Calculated properties

Formula  Space group  Theory  Mean distance from Al to its 12 nearest neighbours [Å]
ordered ZnGa0.5Al0.5  C2/m  r2SCAN  2.790